First-principles data

r2SCAN+U predicts that Ac4Co3MoO12 [P21/c, #14] has a volume of 13.3 Å³ per atom. HSE06 gives Cs2La2Ta3NbO14 [Cm, #8] a computed band gap of 3.50 eV.